* Al3Fe2Sn in Fd-3m: r²SCAN formation energy 0.13 eV/atom
* Co3Fe3Ni2 in P4mm: MACE-MPA-0 (machine-learned potential) formation energy 0.00 eV/atom
* Na3NbSe2Te2 in Fmm2: optB88-vdW (remark: doubtful: it includes the strain energy of another functional's geometry) formation energy -0.85 eV/atom
* F5LaSr in C2/c: HSE formation energy -4.21 eV/atom
* PdTa in P4/nmm: SevenNet-0 (machine-learned potential) formation energy -0.38 eV/atom
* AgBaO4P in P-42c: PBEsol+D3 (remark: doubtful: it includes the strain energy of another functional's geometry) formation energy -2.05 eV/atom
* Hf2MgN in C2/m: WC (remark: doubtful: it includes the strain energy of another functional's geometry) formation energy -1.04 eV/atom
* CdGa4Sb4Se in Cm: r²SCAN formation energy -0.33 eV/atom
* carbon dioxide in P42/mnm, starting from the P41212 structure: r²SCAN (remark: doubtful: it includes the strain energy of another functional's geometry) formation energy -1.35 eV/atom
* Ag2BeSe4Sn in I-4: r²SCAN-L (remark: doubtful: it includes the strain energy of another functional's geometry) formation energy -0.42 eV/atom
* Ru3Ni2Si5 in R-3m: N12 (remark: doubtful: it includes the strain energy of another functional's geometry) formation energy -0.59 eV/atom
* ordered Hg0.4Zn0.6S in R3m: mBEEF (remark: doubtful: it includes the strain energy of another functional's geometry) formation energy -0.56 eV/atom
* Ru8W in I4/mmm: MACE-MPA-0 (machine-learned potential) formation energy 0.09 eV/atom
* Co2Sn4Zn in R-3m: LAK (remark: doubtful: it includes the strain energy of another functional's geometry) formation energy 0.24 eV/atom
* S3SnSr2 in C2/m: r²SCAN formation energy -1.75 eV/atom
* As2CoLuNi in P4/nmm: r²SCAN formation energy -0.72 eV/atom
* S2SeSnTaTe in Cm: r²SCAN (remark: doubtful: it includes the strain energy of another functional's geometry) formation energy -0.61 eV/atom
* HfZrTiTe6 in Cm: r²SCAN+D3(BJ) formation energy -0.95 eV/atom
* Al2Mo4NbPt in Pm: GGA-PBEsol formation energy -0.24 eV/atom
* Ir5Ti in F-43m: SevenNet-l3i5 (machine-learned potential) formation energy 0.02 eV/atom
* BaCuF6Ni in C2: GGA-PBEsol formation energy -2.30 eV/atom
* Co5MgV4 in P4/mmm: optB88-vdW (remark: doubtful: it includes the strain energy of another functional's geometry) formation energy -0.13 eV/atom
* MgPtO3 in P6322: r²SCAN+D3(BJ) formation energy -1.39 eV/atom
* C4NbV5 in P4/m: RPA@r²SCAN formation energy -0.28 eV/atom